Calculated properties

formula & case & functional & remark & E_a (from the adsorbed state) [eV] & energy of the transition state with respect to the infinitely separated reactants [eV] & backward activation energy from the adsorbed product complex [eV] & overall ΔE‡ including the desorption step (greatest rise from any state to any that follows it) [eV] \\
\hline
Si(111) slab whose topmost Si atoms each carry one H & reaction Si-H* + AlMe3 → Si-AlMe2* + CH4 (ligand exchange on a hydrogen-ended surface), 1.15 nm² cell & HSE06-D3(BJ)//r2SCAN+rVV10 with a ωB97M-V cluster correction & not checked against measurements & 1.34 & 0.85 & 1.70 & 1.34 \\